Computed values

1. cubic dipotassium telluride [Fm-3m]: r2SCAN+rVV10 mean linear thermal expansion coefficient at room temperature within the full quasi-harmonic approximation (r2SCAN) 28.3 ×10⁻⁶ K⁻¹, fraction of the positive contribution to thermal expansion canceled by modes with negative Grüneisen parameters at room temperature (r2SCAN) 2 %, adiabatic compression heating coefficient at room temperature calculated with r²SCAN including dispersion 24.3 K/GPa
2. trigonal Al1 Mo1 Si1 [P3<sub>2</sub>12]: DFT-r2SCAN mean linear thermal expansion coefficient at room temperature within the full quasi-harmonic approximation (r2SCAN) 7.4 ×10⁻⁶ K⁻¹, fraction of the positive contribution to thermal expansion canceled by modes with negative Grüneisen parameters at room temperature (r2SCAN) 0.0 %; vs observed: Al1 Mo1 Si1 (TaSi2 type, P6222): linear thermal expansion coefficient = 10.8 10⁻⁶/K (along c, mean up to 800 C, X-ray lattice parameters)